First-principles data

Σ9(221) copper bicrystal with a substitutional sulfur impurity at the small-volume boundary site / PET-MAD (a learned potential, grain ang: 16) / ΔE_seg per defect -0.254 eV / grain boundary energy 0.656 J/m2 / excess free volume 1.03 Å
Σ5(210) grain boundary in Cu with substitutional O at the loose site / PET-MAD (a learned potential) / ΔE_seg per defect -0.963 eV / excess free volume 0.665 Å
(10-13) grain boundary in Ru with interstitial S at site 1 and substitutional S at the loose site (2-fold supercell) / PET-MAD (a learned potential) / ΔE_seg per defect -0.84 eV / excess free volume 0.635 Å
a Σ11(332) grain boundary in Mo, second form, with S in hole 2 / PET-MAD (a learned potential) / ΔE_seg per defect -3.08 eV / grain boundary energy 1.41 J/m2 / excess free volume 0.276 Å